crystal  space group  system  theory  result  lab value
F5LiZn2  #15  -  DFT-HSE06  theoretical band gap 6.82 eV  -
rocksalt MnS  -  -  DFT-r2SCAN  formation enthalpy -1.08 eV atom⁻¹  formation enthalpy -49 kcal/mol (alabandite, 298 K)
(302) calcium-ferrite-type CaCo2O4 surface  -  treated as non-magnetic  r2SCAN+U  surface energy σ 2.23 J/m2  -
Ti3Ag  P4/nmm  -  DFT-r2SCAN  theoretical band gap 0.00 eV  -